| formula | space group | system | theory | surface energy [J/m²] |
|---|---|---|---|---|
| RePt6Ge | #225 | (331)-oriented surface | r2SCAN meta-GGA | 1.57 |
| orthorhombic lead hafnate | #55 | (001)-oriented surface | r2SCAN meta-GGA | 0.88 |
| rhombohedral GeSe | R3m | (01-15) surface | r2SCAN+rVV10 | 0.34 |
| MnFe3Si4 | R3 | (2-1-13) surface | r2SCAN meta-GGA | 2.08 |